Compound	Symmetry	Case	Method	Result
HfIrAl<sub>2</sub>	Cmcm	(010) facet, 4.8 Å slab	HSE06	work function 4.3 eV
NbW<sub>4</sub>Mo<sub>5</sub>	P4/mmm	(101) facet, 9.3 Å slab	HSE06	density of states within about 0.2 eV of the Fermi level 0.628 states/eV per atom